At the r²SCAN-D4/SMD//B3LYP-D4 level, the aqueous cleavage of the Si-O bond of Si(NH2)(OH)2-OSiH3 (a cluster model of silicon oxynitride) by OH⁻ (3 further explicit waters, etchant at 1 mol/L, associative path) (remark: this method missed its lab check) shows a Δ‡G at 25 °C (greatest increase from the reactants or any preceding local minimum) of 47.5 kJ/mol and a base-10 logarithm of the per-bond Eyring rate in s⁻¹ at 25 °C and an etchant concentration of 1 mol L⁻¹ of 4.5.
At the ωB97M-V/SMD//B3LYP-D4 level, the aqueous cleavage of the Si-Ge bond of SiH(GeH3)F-GeH3 (a cluster model of SiGe) by OH⁻ (3 further explicit waters, etchant at 1 mol/L, an alternative to the lowest path found, associative path) (remark: this method missed its lab check; rough, as a constrained structure stands in for a saddle; ωB97M-V's barriers for Ge and SiGe are far above those from measured etch rates) shows a Δ‡G at 25 °C (greatest increase from the reactants or any preceding local minimum) of 42.7 kJ/mol.
At the LC-ωPBE-D3(BJ)/SMD//B3LYP-D4 level, the oxidative attack of H₂O₂ on the Si–Si bond of Si(OH)₃–SiH₃ (a cluster representing silicon) in water (6 further explicit waters, etchant at 1 mol/L, multistep oxidation) (remark: this method missed its lab check) shows a Δ‡G at 25 °C (greatest increase from the reactants or any preceding local minimum) of 115.2 kJ/mol and a base-10 logarithm of the per-bond Eyring rate in s⁻¹ at 25 °C and an etchant concentration of 1 mol L⁻¹ of -7.4.
According to ωB97M-V/SMD//B3LYP-D4, H₃O⁺-mediated hydrolytic rupture of the Nb–N bond of the oxidized niobium nitride surface model NbO(OH)₂-NHNbO(OH)₂ in aqueous acid (3 further explicit waters, etchant at 1 mol/L, hydrolysis) (remark: this method missed its lab check; rough, as its top isn't a saddle; the metal has fewer neighbors than in many solids, so may react far more easily than its film; the metal may hold too few waters; ωB97M-V's barriers on metals are below measured ones; forms with a further bridge, which can be much lower, were left out) has a Δ‡G at 25 °C (greatest increase from the reactants or any preceding local minimum) of 31.8 kJ/mol and a base-10 logarithm of the per-bond Eyring rate in s⁻¹ at 25 °C and an etchant concentration of 1 mol L⁻¹ of 7.2.
According to PBE0-D3(BJ)/SMD//B3LYP-D4, the aqueous oxidation of the Si-Si bond of Si(SiH3)(OH)2-SiH3 (a cluster model of silicon) by peracetic acid with HF (3 further explicit waters, etchant at 1 mol/L, its parts already together, an alternative to the lowest path found, multistep oxidation) (remark: this method missed its lab check) has a Δ‡G at 25 °C (greatest increase from the reactants or any preceding local minimum) of 65.5 kJ/mol.
According to LC-ωPBE-D3(BJ)/SMD//B3LYP-D4, the oxidative attack of H₂SO₅ on the Si–Si bond of Si(SiH₃)₂(OH)–SiH₃ (a cluster representing silicon) in water (3 further explicit waters, etchant at 1 mol/L, its parts already together, multistep oxidation) (remark: this method missed its lab check) has a Δ‡G at 25 °C (greatest increase from the reactants or any preceding local minimum) of 105.8 kJ/mol and a log10(k_Eyring/s⁻¹) per bond at 25 °C with 1 mol/L pre-associated etchant of -5.7.
At the ωB97M-V/SMD//B3LYP-D4 level, the Si-N hydrolysis reaction, assisted by H₂PO₄⁻, in aqueous etching of silicon nitride (modeled as a Si(NHSiH₃)₃-NH₂ cluster) (3 further explicit waters, etchant at 1 mol/L, an alternative to the lowest path found, associative path) (remark: this method missed its lab check; ωB97M-V's Si-N barriers are far below those from measured etch rates) shows a Δ‡G at 25 °C (greatest increase from the reactants or any preceding local minimum) of 67.4 kJ/mol.
According to LC-ωPBE-D3(BJ)/SMD//B3LYP-D4, the Si–O bond-breaking reaction in aqueous OH⁻ etching of SiGe oxide, modeled by the SiF₃-OGe(OH)₃ cluster (3 further explicit waters, etchant at 1 mol/L, associative path) (remark: this method missed its lab check) has a Δ‡G at 25 °C (greatest increase from the reactants or any preceding local minimum) of 61.1 kJ/mol and a base-10 logarithm of the per-bond Eyring rate in s⁻¹ at 25 °C and an etchant concentration of 1 mol L⁻¹ of 2.1.